Compound & System & Theory & Remark & Result \\
\hline
the aqueous oxidation of the Si-H bond of SiH(SiH3)2-H (a cluster model of silicon) by H2O2 with HF & 3 further explicit waters, etchant at 1 mol/L, its parts already together, one-step oxidation & ωB97M-V/SMD//B3LYP-D4 & this method missed its lab check & gas-phase electronic component of the free-energy barrier at 25 °C 95.8 kJ mol⁻¹; ΔΔG‡_solv (continuum model, 25 °C) 2.9 kJ mol⁻¹; zero-point vibrational energy (ZPVE) contribution to the Gibbs energy of activation at 25 °C -2.3 kJ mol⁻¹; thermal contribution to the activation enthalpy (excluding zero-point energy) at 25 °C 0.9 kJ mol⁻¹; entropic barrier −TΔS‡ at 25 °C 48.4 kJ mol⁻¹ \\
H3O⁺-mediated Si–O bond hydrolysis in Si(OH)F2–OSi(OH)3 (SiO2 cluster model) in aqueous solution & microsolvated by 3 extra waters, 1 mol/L etchant, associative route & ωB97M-V/SMD//B3LYP-D4 & this method missed its lab check; probably too high, as the hydronium must stay beside the bond & gas-phase electronic component of the free-energy barrier at 25 °C 23.0 kJ mol⁻¹; ΔΔG‡_solv (continuum model, 25 °C) -14.0 kJ mol⁻¹; zero-point vibrational energy (ZPVE) contribution to the Gibbs energy of activation at 25 °C 4.7 kJ mol⁻¹; thermal contribution to the activation enthalpy (excluding zero-point energy) at 25 °C -5.5 kJ mol⁻¹ \\